With r²SCAN+rVV10, we obtain for ordered Hg0.25Cd0.75S (P-43m, No. 215) a density of 5.50 g/cc, an energy above the lowest-energy combination of other phases of 15 meV atom⁻¹ and a cohesive energy Ec of 2.75 eV per atom.

Calculations on C15 HfW2 (Fd-3m) with DFT-PBEsol yield a modulus of rigidity of 98 GPa and a Young's modulus of 258 GPa.

With DFT-r2SCAN, we obtain for HfTi2N3(0 0 1) (Cmcm, No. 63) a specific surface energy of 1.49 J/m2.

With r²SCAN+U, we obtain for a neutral O vacancy defect (Va_{O}) in lithium metavanadate (LiVO3) (C2/c, No. 15) a vacancy-induced change in total magnetic moment of 2 μ_B.

Calculations on Fe3Co2Si5 (P2_12_12_1, No. 19) with DFT-r2SCAN yield a density of 6.58 g/cc, an energy above the lowest-energy combination of other phases of 3 meV atom⁻¹, a cohesive energy Ec of 5.05 eV per atom and a density of states at the Fermi level of 0.21 per eV per atom.

With DFT-r2SCAN, we obtain for Ti6NiSb6 (P-62m) a modulus of rigidity of 52 GPa and a Young's modulus of 134 GPa.

Calculations on the (100) surface of K2SnS3 (Pnma) with DFT-r2SCAN yield a specific surface energy of 0.29 J/m2.

Calculations on UNF3 (P2_12_12_1, No. 19) (non-spin-polarized) with r²SCAN+rVV10 yield a calculated smallest direct gap of 1.82 eV.

Calculations on Mo4ZnSnB4 (C222, No. 21) with DFT-r2SCAN yield a calculated E_gap of 0.00 eV.

With the study of doping limits (r²SCAN, against HSE06's band edges), we obtain for NbRuAs (F-43m, No. 216) a p-type doping limit above the VBM of -0.21 eV and an n-type Fermi-level limit below EC of -0.39 eV.

With r²SCAN+U, we obtain for copper metavanadate (CuV2O6) (P-1, No. 2) a density of 3.93 g/cc and an energy above the lowest-energy combination of other phases of -6 meV atom⁻¹.

With DFT-r2SCAN, we obtain for Ca5YGe3 (Cccm) a total magnetic moment per atom of 0.00 μB/atom.